We ran r²SCAN+rVV10 on the (110) surface of PrSn2 [Cmmm] and found that its surface energy σ is 0.96 J/m2.
We ran r2SCAN on La3 Mn4 Sn4 [Immm] and found that its enthalpy of formation is -0.56 eV/atom.
We ran r2SCAN on Ga1 Nd2 Os2 [Immm] and found that its enthalpy of formation is -0.29 eV/atom.
We ran r²SCAN+rVV10 on ordered PbTe<sub>0.5</sub>S<sub>0.5</sub> [R-3m] and found that its ρ is 7.93 g/cc, its E<sub>compound</sub> − E<sub>competing</sub> phases is 22 meV atom⁻¹ and its cohesive energy of the solid is 3.48 eV/atom.
When MnSnO3 [R3c] is calculated with r2SCAN, the max. AM spin splitting is 0.11 eV, the average altermagnetic (AM) splitting of opposite-spin bands is 0.028 eV and the energy of the lowest non-altermagnetic order relative to the lowest altermagnetic order is 8.1 meV per magnetic atom.
When the (101) face of Ca2 Hf1 O4 [Pbam] is calculated with r2SCAN, the surface energy σ is 1.25 J/m2.
We ran r²SCAN+rVV10 on BaBi2O6 [P-31m] and found that its shear modulus G is 33 GPa and its Young's modulus is 86 GPa.
We ran r2SCAN on cubic ZrO<sub>2</sub> and found that its ρ is 6.21 g/cc, its E<sub>compound</sub> − E<sub>competing</sub> phases is 56 meV atom⁻¹ and its cohesive energy of the solid is 7.48 eV/atom. Experimentally, ZrO2 (Fm-3m) has a density of 6.09 g/cm³ (cubic fluorite). Experimentally, ZrO2 (phase not stated) has a cohesive energy of 7.573 eV per atom (heats of formation).